tetragonal V2SbO6 (No. 102)
functional: DFT-HSE06
largest unsigned sphere-projected magnetic moment among vanadium sites: 1.50 μB

hexagonal Mg3RuPd2Ga3 (No. 189)
functional: DFT-r2SCAN
ρ × λ (worst axis): 18.6 ×10⁻¹⁶ Ω m²

Sr3Sn2Ge2 (Immm)
functional: DFT-r2SCAN
L*: 66
CIELAB a* (+ red, − green): 0.00
CIELAB b*: -12
CIE 1976 a,b chroma: 12

Nb2S (P4/nmm)
functional: r²SCAN+rVV10
imaginary part of the interband dielectric function at 3 eV: 13
imaginary part of the interband dielectric function at 5 eV: 12

orthorhombic Cs2RbAgCl4 (No. 63)
functional: r²SCAN+rVV10
m*h,a: 6.9 m_e
hole effective mass along the c axis: 22 m_e

ErGa3 (Pm-3m)
functional: DFT-r2SCAN
Er 5d partial density of states at the Fermi level per eV per Er atom: 0.44
Ga 4s partial density of states at the Fermi level per eV per Ga atom: 0.13
Ga 4p partial density of states at the Fermi level per eV per Ga atom: 0.26

rhombohedral Sc5Zr3N8 (No. 166)
functional: DFT-r2SCAN
elastic constant C11: 463 GPa
elastic constant C12: 115 GPa
elastic constant C13: 117 GPa
elastic constant C33: 456 GPa
elastic constant C44: 174 GPa
elastic constant C14: -2.2 GPa

tetragonal Ra2NdCu2NbO8 (No. 123)
functional: DFT-r2SCAN
energy offset ΔE to the next same-spin valence band: 0.00 eV